r2SCAN run on CoPt2Ni in R-3m, (11-20) surface, 4.0 Å film finished: net magnetic moment = 1.03 μB per atom
HSE03 run on rhombohedral Hf-Rh-Al compound Hf₂RhAl₃ in R3̄m, rhombohedral finished: density of states within about 0.4 eV of the Fermi level = 0.588 states/eV per atom
HSE06 run on WSTe in F-43m, Br substituting for S, 1 in 16 (remark: doubtful: the cells may differ in a second way, such as a distortion that only some of them made, so their differences needn't come from the stated change) finished: substitution energy = 0.58 eV
PBEsol+DMFT run on orthorhombic CuGeO3 in Pmma, Zn substituting for Cu, 1 in 6 (remark: not the ground state) finished: largest lasting moment of a d shell in the paramagnet = 0.873 μB, largest instantaneous moment of a d shell = 0.945 μB
WC run on HgZn4S5 in I-4, neutral H interstitial, 30-atom cell, from the pure elements (remark: doubtful: it includes the strain energy of another functional's geometry) finished: formation energy = 1.81 eV
r2SCAN run on β-ZnP2 in P21/c, Cl substituting for P (site 3 of 4), 1 in 16 finished: lattice constant a = 8.582 Å, lattice constant b = 7.358 Å, lattice constant c = 7.633 Å, mean distance from the doped site to its 4 nearest neighbours = 2.741 Å, change in volume per atom = 0.244 %
HSE06 run on tetragonal Ca-Ag-In compound CaAg₃In in I4mm, tetragonal, (100) slab, 6.2 Å thick finished: computed band gap = 0.00 eV
r2SCAN run on trigonal In₆N₄PAs in P3m1, trigonal, C_N center (site 3 of 4), sublattice concentration 1/12 finished: substitution energy = 2.10 eV
HSE06 run on tetragonal W-Co-Ni compound WCo₂Ni in I4/mmm, tetragonal, (100) slab, 3.6 Å thick finished: computed band gap = 0.00 eV
r²SCAN-L run on trigonal barium hafnium titanium oxide (Ba₃HfTi₂O₉) in P3̄m1, trigonal, vanadium replacing Ti, sublattice concentration 1/4 (remark: doubtful: it includes the strain energy of another functional's geometry) finished: substitution energy = 2.34 eV
MACE-MPA-0 (machine-learned potential) run on Fe5Co3B4 in Cm, Mn substituting for Fe (site 4 of 5), 1 in 15 finished: substitution energy = -0.20 eV
PBEsol+DMFT run on hexagonal cobalt boride (Co₇B₃) in P6₃mc, hexagonal, Mn_Co center (site 1 of 3), sublattice concentration 1/28 finished: largest lasting moment of a d shell in the paramagnet = 1.940 μB, largest instantaneous moment of a d shell = 2.636 μB
MS0 run on monoclinic lithium gold sulfide (LiAuS₂) in C2/m, monoclinic, (100) slab, 6.7 Å thick finished: ionization potential = 6.36 eV
r²SCAN+rVV10 run on hexagonal Cr-Ir compound CrIr in P6̄m2, hexagonal, (112̄0) slab, 4.0 Å thick (remark: doubtful: the cells may be in different spin or electronic states, so their differences needn't come from the stated change) finished: work function = 4.15 eV
r²SCAN+SOC run on WPd7 in I4/mmm, Au substituting for Pd (next to 8 Pd and 4 W), 1 in 28 (remark: doubtful: it includes the strain energy of another functional's geometry) finished: substitution energy = 0.62 eV
HSE06 run on Ga4BP4Sb in R3m (remark: doubtful: it includes the strain energy of another functional's geometry) finished: formation energy = -0.17 eV per atom
HSE06 run on hexagonal ordered WSe₁.₅Te₀.₅ in P6̄m2, hexagonal, neutral Seᵢ center, cell size N_atoms = 48 finished: computed widest gap near the Fermi level = 0.915 eV, computed gap between filled and empty levels = 0.915 eV
r2SCAN run on AuCuSi in F-43m, neutral Au vacancy, 24-atom cell (remark: doubtful: the cell's symmetry or starting geometry may have kept it from a lower structure) finished: mean outward shift of the defect site's first shell of neighbours = -0.657 Å, largest shift of a host atom = 0.657 Å
r2SCAN run on hexagonal calcium gold arsenide (CaAuAs) in P6̄m2, hexagonal, (112̄0) slab, 19.5 Å thick finished: surface energy = 0.84 J/m²
HSE06 run on rhombohedral gallium aluminum antimonide (Ga₄Al₃Sb₇) in R3, rhombohedral, Cd_Ga center (site 2 of 2), sublattice concentration 1/8 (remark: doubtful: it includes the strain energy of another functional's geometry) finished: substitution energy = 1.00 eV
PBEsol run on Ba4CuAgAu8Sb6 in I-42m finished: computed band gap = 0.00 eV
LDA run on BaYIn2 in P4/mmm, (110) surface, 13.8 Å film finished: work function = 3.29 eV
BEEF-vdW run on Mg3TiNi4 in P4/mmm, (110) surface, 10.5 Å film finished: computed band gap = 0.00 eV
PBEsol run on Ti-Ta-Al compound TiTaAl, thin film exposing the (101̄0) face, t ≈ 8 Å, outermost Al atoms replaced with Cd finished: work function = 3.85 eV